First-principles data

[r2SCAN] rutile GeO₂ (P4₂/mnm), cobalt in an interstitial position (Coᵢ): closest cobalt–oxygen distance, charge state +3 = 1.80 Å, closest cobalt–oxygen distance, charge state +2 = 1.81 Å, closest cobalt–oxygen distance, charge state +1 = 1.86 Å